SCAN run on CaAl2Ga2O7 (P-1) (remark: doubtful: it includes the strain energy of another functional's geometry) finished: enthalpy of mixing ΔH_mix from the C2/c end members CaGa4O7 and CaAl4O7 = 3.534 meV/atom